PBEsol predicts that ruthenium atoms randomly occupying tantalum lattice sites in Ta2N (P-3m1, #164) (defect-to-lattice-site ratio 3.0:100, corresponding to 5% of the tantalum positions) has a closest Ru···Ru contact of 2.76 Å, a minimum Ru–N nearest-neighbor distance of 2.14 Å, a minimum Ru–Ta nearest-neighbor distance of 2.47 Å, a closest N···N contact of 2.94 Å, a minimum N–Ta nearest-neighbor distance of 2.06 Å and a closest Ta···Ta contact of 2.86 Å. PBEsol predicts that ruthenium atoms randomly occupying molybdenum lattice sites in Mo (Im-3m, #229) (concentration of 3.0 per 100 host sites) has a closest Ru···Ru contact of 2.83 Å, a minimum Ru–Mo nearest-neighbor distance of 2.63 Å and a closest Mo···Mo contact of 2.64 Å.